First-principles data

r2SCAN run on amorphous Fe75B17Ta8 (remark: a learned potential made the glass) finished: density = 8.594 g/cm³, mean coordination = 12.21, mean bond length = 2.518 Å, formation energy = 0.043 eV/atom